First-principles data

[r²SCAN] tetragonal CuZrSiAs in #129: N(E) within ~0.2 eV of E_F = 0.157 states/eV per atom
[PBE] hexagonal TiZrGe2(11-20) slab in #187, d_slab = 5.9 Å: N(E) within ~0.2 eV of E_F = 0.704 states/eV per atom
[optB88-vdW] monoclinic Cu5Ni(100) slab in #12, d_slab = 8.2 Å: N(E) within ~0.2 eV of E_F = 0.455 states/eV per atom
[PBE+D3] Au in Im-3m, (111) surface, 17.8 Å film: N(E) within ~0.2 eV of E_F = 0.298 states/eV per atom
[r2SCAN+D3(BJ)-ATM] rhombohedral ScTe2Sb3Se(11-20) slab in #160, d_slab = 10.4 Å: N(E) within ~0.2 eV of E_F = 0.260 states/eV per atom
[PBE+D3(BJ)] monoclinic NbHfSe4 in #10, atomically thin sheet, 1-layer slab (remark: doubtful): N(E) within ~0.2 eV of E_F = 0.463 states/eV per atom
[PBE] orthorhombic NbTi2N3(001) slab in #71, d_slab = 18.2 Å: N(E) within ~0.2 eV of E_F = 0.426 states/eV per atom
[PBE] rhombohedral Al2Tl2AuCo(11-20) slab in #166, d_slab = 8.4 Å: N(E) within ~0.2 eV of E_F = 0.631 states/eV per atom